DFT results

Sb_2/Si(100)-p(2×2), clean, asymmetric dimers, lowest total energy among the structures sampled, no cluster-surface reaction by r2SCAN+rVV10 (remark: this method missed its lab check) => E_b/n relative to isolated gas-phase atoms (positive = bound) 3.75 eV
Nb_6 on NH-terminated TiN(111), NH filling every site of the next N layer, lowest total energy among the structures sampled, no cluster-surface reaction by PBEsol (remark: the same calculation in r2SCAN+rVV10 missed its lab check; a larger cell may hold a lower, longer shape; rests on an intact structure that is metastable against reacting with the surface; the program warned about an electronic state; a cluster reacted with the surface in this method; an idealized termination; the flat form isn't level) => E_b/n relative to isolated gas-phase atoms (positive = bound) 5.94 eV